Simulation summary

Compound, Case, Functional, Remark, Result
vacuum-separated HfO2 (001) slab containing 6 cation layers and constructed from the monoclinic structure (space group P21/c), with 1 × (O replaced by 2 Cl) on each face per 26 Å² cell, r²SCAN+rVV10, not checked against measurements, "specific surface energy (mean of both faces, relative to the crystal and free HCl and H2O at 0 K) 0.85 J/m²; energy with respect to the bulk monoclinic (P21/c) phase and isolated HCl and H2O molecules at 0 K 234.0 meV per cation; reaction energy ΔEr of the pristine film with HCl, releasing H2O, per O replaced by 2 Cl (negative if favourable) -1.942 eV; magnitude of the vacuum-level step across the film 0.00 eV; ionization energy shift with respect to the bare film (referenced to the bulk band edge, average of both faces) 0.61 eV"
vacuum-separated ZrO2 (010) slab containing 5 cation layers and constructed from the monoclinic structure (space group P21/c), bare, LDA on r²SCAN+rVV10 geometries, not checked against measurements; it may have no barrier to the lower form; only metastable, specific surface energy (mean of both faces) 1.91 J/m²; relative energy ΔE referenced to monoclinic P21/c bulk 639.1 meV per cation; magnitude of the vacuum-level step across the film 0.14 eV
vacuum-separated Hf0.5Zr0.5O2 (100) slab containing 6 cation layers and constructed from the monoclinic structure (space group P21/c), "Hf and Zr in alternate planes, with 2 × (O added as a peroxide) on each face per 27 Å² cell", HSE06 on r²SCAN+rVV10 geometries, not checked against measurements, "specific surface energy (mean of both faces, relative to the crystal and free O2 at 0 K) 2.18 J/m²; energy above the monoclinic bulk (space group P21/c), with O2 referenced to the free molecule at 0 K 621.7 meV per cation; reaction energy per O added to the bare film as a peroxide from O2 (negative if favourable) 0.397 eV; magnitude of the vacuum-level step across the film 0.01 eV; ionization energy shift with respect to the bare film (referenced to the bulk band edge, average of both faces) 1.52 eV"